Simulation summary

We ran PET-OMAD-S (machine-learned potential) on Pt5Ta3W2 (P4/mmm, tetragonal) ((001) in-plane biaxial strain of -2.25%) and found that its E_strain is 26.74 meV/atom and its average in-plane stress (tensile positive) is -12.71 GPa.
When an isolated sheet of HfS2Se2Sn (uniaxial ΔL/L_0 = +2% along the in-plane direction orthogonal to a shortest lattice vector) is calculated with PET-OMAD-S (machine-learned potential), the E_strain is 2.667 meV/atom and the σ_2D (uniaxial, tensile positive) is 1.047 N/m.
We ran PBEsol on ReO3-type tungsten(VI) oxide (-1.5% uniaxial strain parallel to [110]) and found that its E_strain is 2.323 meV/atom and its σ (uniaxial, tension positive) is -3.460 GPa.
When LaLuAl2O6 (I-42m) is calculated with PBEsol, the calculated lowest direct bandgap is 3.789 eV.
When gallium vanadate (GaVO4) (Cmmm, orthorhombic) is calculated with LAK, the average electron effective mass is 0.87 m₀.
When BaGeSb2Zn (P-6m2, hexagonal) is calculated with PET-MAD-S 1.6 (machine-learned potential), the enthalpy of formation is -0.38 eV per atom.
When HgPbS2 (P4/mmm, tetragonal) is calculated with PET-MAD-S 1.6 (machine-learned potential), the C44 is 18.80 GPa, the Poisson's ratio ν_H in the Hill approximation is 0.324, the v_L (polycrystal) is 3.411 km/s, the v_t (polycrystal) is 1.742 km/s and the elastic-constant Debye temperature T_D is 201.2 K.
When CuAu-ordered GaSb0.5As0.5 (strained +2.25% in shear between [110] and [001]) is calculated with LDA, the lowest ω_opt(Γ) (< 0 if imaginary) is 61.40 cm⁻¹.